First-principles data

Calculations on BaAg2SnSe2S2 (C2) with r2SCAN+rVV10 yield a modulus of rigidity of 15.9 GPa, a Young modulus of 41.8 GPa, a Poisson coefficient of 0.32, a density ρ of 5.48 g/cm³, a K of 35.5 GPa and an elastic anisotropy index Aᵁ of 0.59.
With r2SCAN, we obtain for Na2Pt3O8 (No. 12) a mean atomic volume of 13 Å^3/atom.